formula & symmetry & case & theory & calculated band gap [eV] \\
\hline
W2SeTe3 & P3m1 & +3.6% biaxial strain in the (0001) plane & LDA & 0.2 \\